compound	space group	system	theory	remark	result
Co$_5$Cu	P$\bar{6}$m2, #187	-	EAM (force field)	-	average volume per atom 11.2 Å3/atom
ordered CsPbAs$_{0.5}$P$_{0.5}$	R3m, #160	1 + 1 superlattice	DFT-PBEsol	-	m$_e$* 0.38 mₑ
ZrCrV4C2	Amm2	1 + 1 superlattice	DFT-PBEsol	-	formation energy per atom -0.26 eV atom⁻¹
YLuNb$_2$O$_8$	C2, #5	1 + 1 superlattice	MGGAC	doubtful	m$_e$* 1.68 mₑ
W$_3$Pb	Pm$\bar{3}$n, #223	-	SCAN	-	density of states N(E) averaged over approximately E$_F$ ± 0.4 eV 0.536 states/eV per atom
MgAgAs	P4/nmm	-	mTASK	doubtful: so small a gap may close between the k-points	calculated bandgap 0.08 eV
In4TeS	C2/m	2 + 2 superlattice	DFT-PBEsol	-	density of states N(E) averaged over approximately E$_F$ ± 0.4 eV 0.332 states/eV per atom
Co$_8$FeAg	P2/c, #13	2 + 2 superlattice	MACE-MPA-0 (machine-learned potential)	-	average volume per atom 11.8 Å3/atom